DFT results

Within LDA, a Fe-for-S substitution in GaS (R-3m) (1 in 26) (remark: doubtful: it includes the strain energy of another functional's geometry) is found to have a ΔE_sub of 4.67 eV.
A Re-for-vanadium substitution in L12 VCo₃ (1 in 8) was studied in r2SCAN+SOC, where its ΔE_sub equals 0.90 eV.
Cd substituting for Au in AuAg2Sn (I-4m2) (1 in 8) was studied in HSE06 (remark: doubtful), where its ΔE_sub equals 0.52 eV.
A N-for-C substitution (next to 5 Al) in Al₄Zr₂C₅ (R-3m) (1 in 15) was studied in LDA (remark: doubtful: it includes the strain energy of another functional's geometry), where its ΔE_sub equals -4.28 eV.
Within PBEsol, a Fe-for-Co substitution in NbIr₂Co (P4/mmm) (1 in 8) (remark: doubtful: the cells may be in different spin or electronic states, so their differences needn't come from the stated change) is found to have a ΔE_sub of 0.19 eV.
Within PBEsol, a Sb-for-S substitution in AgCu₂TiS₄ (I-42m) (1 in 16) is found to have a ΔE_sub of 1.29 eV.
A Hf-for-Y substitution (next to 8 Mg and 6 Y) in SrMg₅Y₄ (P4/mmm) (1 in 16) was studied in PET-MAD-S 1.6 (machine-learned potential), where its ΔE_sub equals 0.97 eV.
Within PBEsol, a Sn-for-Ti substitution in NiAs-type TiS (1 in 18) is found to have a ΔE_sub of 5.01 eV.
A Sb-for-Nb substitution in Nb₂C (P-3m1) (1 in 18) was studied in HSE06, where its ΔE_sub equals 3.21 eV.
Within r²SCAN, a W-for-Ta substitution in Zr₃TaSi₂ (Fmm2) (1 in 6) is found to have a ΔE_sub of 0.82 eV.
A Eu-for-Ca substitution in Ca₂RuZn₃ (R-3m) (1 in 8) was studied in r²SCAN, where its ΔE_sub equals 0.05 eV.
Within PBEsol, a Rb-for-Cs substitution in Cs₂NaCeCl₆ (Fm-3m) (1 in 8) is found to have a ΔE_sub of 0.29 eV.
Within PBEsol, a Be-for-Sn substitution in zeta′-Au₅Sn (1 in 4) (remark: doubtful) is found to have a ΔE_sub of 0.64 eV.
Within HSE06, a Ce-for-Mo substitution in MoP₂ (Cmc2₁) (1 in 12) (remark: doubtful: it includes the strain energy of another functional's geometry) is found to have a ΔE_sub of 1.65 eV.
Within r²SCAN, Te substituting for V in Sr3V2O8 (R-3m) (1 in 4) (remark: doubtful) is found to have a ΔE_sub of 8.03 eV.
Within rVV10, a P-for-Se substitution (3-fold site) in In₃Se₄ (R-3m) (1 in 16) is found to have a ΔE_sub of 1.19 eV.